Computed values

We ran MACE-MPA-0 (machine-learned potential) on ScMnFe4 (F-43m) and found that its E_f is -0.06 eV atom⁻¹.
When the (110) surface plane of YAgCuIn (F-43m, #216) (d_slab = 9.5 Å) is calculated with r2SCAN, the mean nearest-neighbour distance is 2.857 Å, the film thickness (nucleus to nucleus) is 7.444 Å and the shortest interatomic distance is 2.813 Å.
We ran r²SCAN+SOC on La2Au3AgAl4 (P-4m2, #115) and found that its electronic density of states near the Fermi level (within about 0.4 eV) is 0.497 states/eV per atom.
When the (110) surface plane of MgTaRuIr (F-43m, #216) (d_slab = 6.6 Å) is calculated with PBEsol, the work function Φ is 4.38 eV.
When an Y-on-Pd substitution in pyrite-type PdN2 (substituted fraction x = 1/8) is calculated with HSE06, the theoretical E_LUMO − E_HOMO is 0.000 eV.
We ran HSE06 on the (110) surface plane of Ga2GeTe (I-42d, #122) (d_slab = 16.8 Å) and found that its mean nearest-neighbour distance is 2.517 Å, its film thickness (nucleus to nucleus) is 15.71 Å and its shortest interatomic distance is 2.434 Å.
We ran HSE06 on the (110) surface plane of Fe5Co2Pt2Ni (P4mm, #99) (d_slab = 7.6 Å) and found that its electronic density of states near the Fermi level (within about 0.2 eV) is 0.251 states/eV per atom and its largest local magnetic moment (spin contribution) is 3.558 Bohr magnetons.
When FrLiZnSe2 (I-4m2, #119) is calculated with HSE06, the electron effective mass is 0.18 m0.
When a neutral Mo vacancy defect (site 2 of 2) in TiMo3Te8 (P-6m2, #187) (supercell of 36 atoms) is calculated with r²SCAN+SOC, the electronic density of states near the Fermi level (within about 0.4 eV) is 0.488 states/eV per atom.
We ran r²SCAN+SOC on Pd13Si2 (P-1, #2) (remark: doubtful: it includes the strain energy of another functional's geometry) and found that its E_f is -0.30 eV atom⁻¹.
When Cs2CeIBr5 (Cm, #8) is calculated with r2SCAN, the energy relative to the composition-weighted average of Cs2CeBr6 and Cs2CeI6 in their P-3m1 forms is 4.509 meV atom⁻¹.
We ran r2SCAN on Mg4Co3IrSn4 (I-42m) (remark: doubtful: the cell isn't fully relaxed) and found that its electronic density of states near the Fermi level (within about 0.4 eV) is 0.546 states/eV per atom, its spin polarization near the Fermi level is -0.12 %, its frequency of the highest optical mode at Γ in the computed cell is 274.6 1/cm, its largest local magnetic moment (spin contribution) is 0.934 Bohr magnetons and its energy relative to the composition-weighted average of MgCoSn and MgIrSn in their P4/nmm forms is 2.991 meV atom⁻¹.